AgCuRb₂Se₄Zn₂ [C2/m], -2.4% [100] uniaxial strain, lateral dimensions fixed by HSE06 -> calculated VBM–CBM gap 2.71 eV